Computed values

Crystal	Space group	Case	Method	Remark	Site energy (0.4 Å from the fault's middle towards the cation face, in cubic stacking) [eV]	Site energy (3.1 Å from the fault's middle towards the anion face, in cubic stacking) [eV]
hexagonal CdSe	P63mc	In replacing Cd at the I2 fault, (0001) plane,, +1 charge state, referenced to the corresponding bulk site on the energetically favored side of the polar fault	PBEsol on rescaled r2SCAN geometries (VASP)	not checked against measurements; uncertain by about 0.01 eV from the potential step across the fault	0.025	0.005